Calculated properties

Bi₂CaBa₂ (space group No. 72)
functional: r2SCAN+rVV10
hole effective mass along [010]: 0.23 mₑ
c-axis hole mass m_h,c: 0.29 mₑ
effective mass of holes in the a direction: 2.2 mₑ